amorphous In-Zn oxide (In:Zn = 1:2), 12 O atoms (those within 4 Å of the defect) at an O vacancy (charge +2; the missing O was bonded to 3 In and 1 Zn; nearest metals In at 2.3 Å, Zn at 2.5 Å, In at 2.7 Å, In at 3.2 Å and In at 3.3 Å) by r2SCAN (remark: not checked against measurements; a learned potential made the glass; without the cell's charged background, about 0.2 eV higher per unit of positive charge) -> initial-state ⟨E_B(defect) − E_B(no defect)⟩ for the O 1s level of the same atoms 0.23 eV
aluminum-doped HfO₂/SiO₂ on (001) silicon, O atom (bonded to 2 Si at 1.61 to 1.62 Å with an angle of 132°; 2.9 Å into the amorphous SiO2 from the Si/SiO2 interface at the channel's upper face) in a stack by HSE06 (remark: one small model of the interface) -> ground-state O partial charge from intrinsic atomic orbitals -0.94 e
an isolated pair of neutral Ti and Ni atoms, lowest electronic state found, classical scattering by the repulsive part of the potential, Ni striking Ti at rest, by laboratory energy by scalar-relativistic r²SCAN (remark: not checked against measurements) -> nuclear stopping cross section per target atom at a projectile energy of 223 eV 328 eV Å², nuclear stopping cross section per target atom at a projectile energy of 668 eV 610 eV Å², nuclear stopping cross section per target atom at a projectile energy of 2226 eV 1110 eV Å², nuclear stopping cross section per target atom at a projectile energy of 6679 eV 1720 eV Å²
gaseous SnOI2, name: diiodooxotin by ωB97M-V//ωB97X-D3(BJ) (remark: not checked against measurements) -> vertical ionisation energy (VIE) 9.39 eV, adiabatic IP 8.98 eV, AEA 3.04 eV
ZrO₂/SiO₂/Si(001), O atom (bonded to 2 Si at 1.61 to 1.62 Å with an angle of 146°; 2.5 Å into the amorphous SiO2 from the Si/SiO2 interface at the channel's upper face) in a stack by HSE06 (remark: one small model of the interface) -> ground-state O partial charge from intrinsic atomic orbitals -0.92 e
BH3 adsorbed on Ru(0001) precovered with 5.9 Cl per nm², 1.02 nm² cell by r²SCAN+rVV10//rev-vdW-DF2 (remark: the same calculation in rev-vdW-DF2 missed its lab check on clean surfaces) -> adsorption energy E_ads (negative = bound) -2.40 eV, shift in adsorption energy vs. the clean surface (positive if weaker) 0.94 eV
β-gallia (space group C2/m), phosphorus at the oxygen position (PO), three-coordinate oxygen site adjoining two Ga-centered tetrahedra, defect charge +1, phosphorus displaced from the site on relaxation by HSE06 -> on-site spring constant k_min of phosphorus in the most compliant direction 22.8 eV/Å², middle eigenvalue of the on-site force-constant matrix of P 26.3 eV/Å², largest eigenvalue of the on-site force-constant matrix of P 26.6 eV/Å²
bare (110) face of tungsten, reaction Hf(MeCp)2Me(OMe) → Hf(MeCp)2(OMe)* + Me* (Hf(MeCp)2Me(OMe) = methoxo(methyl)bis(methylcyclopentadienyl)hafnium) at a full inhibitor layer of trimethoxy(propyl)silane (bound by Si(nPr)(OMe)3 → SiC5H13O2* + CH2O* + ½ H2; 2.0 per nm²), less one molecule per cell,, 1.48 nm² surface unit cell, gas-phase pressure of 10 Pa by transition-state theory on r²SCAN+rVV10 (remark: not checked against measurements; from a constrained structure, not a true saddle; other bonds change too; the reference layer relaxed to a lower form; with estimated vibrations) -> lg(k_rev/s⁻¹), T = 250 °C 10.3